First-principles data

When SnS2 [Fd-3m] (-2.4% uniaxial strain along [001]) is calculated with PBEsol, the energy relative to the unstrained cell is 2.031 meV/atom and the uniaxial stress, positive in tension is -1.148 GPa.
When trigonal CrTaAs<sub>2</sub> [P-3m1] is calculated with PBEsol, the volume is 16.5 Å³/atom.